Computed values

Re6V5Si in Cmmm, No. 65 was studied in r2SCAN meta-GGA, where its formation energy per atom equals -0.43 eV/atom.
CaIn3 in Pm-3m was studied in MACE-MPA-0 (machine-learned potential), where its formation energy per atom equals -0.34 eV/atom.
Within MS0, NiO2 in P42/mnm (remark: doubtful: it includes the strain energy of another functional's geometry) is found to have a formation energy per atom of -0.87 eV/atom.
CuBa2F6 in I4/mmm, No. 139 was studied in GGA-PBEsol (remark: doubtful), where its formation energy per atom equals -3.06 eV/atom.
Y2InGaC2O2 in P3m1 was studied in WC (remark: doubtful: it includes the strain energy of another functional's geometry), where its formation energy per atom equals -1.28 eV/atom.
Within MS2, RuAg in R-3m, No. 166 is found to have a formation energy per atom of 0.59 eV/atom.
In7PN4Sb2 in R3m was studied in SevenNet-l3i5 (machine-learned potential), where its formation energy per atom equals 0.17 eV/atom.
Within DFT-LDA, Nb2CoO6 in C2/m, No. 12 (remark: doubtful: it includes the strain energy of another functional's geometry) is found to have a formation energy per atom of -2.30 eV/atom.
Within GGA-PBEsol, AlCuAu2Te4 in P1, No. 1 is found to have a formation energy per atom of -0.08 eV/atom.
LiPt2 in Fd-3m, No. 227 was studied in DFT-LDA, where its formation energy per atom equals -0.37 eV/atom.
C7H9N in Fdd2 was studied in HSE06+D3(BJ) (remark: doubtful: it includes the strain energy of another functional's geometry), where its formation energy per atom equals -0.10 eV/atom.
Within GGA-PBEsol, ZnAlPSe in R3m is found to have a formation energy per atom of -0.62 eV/atom.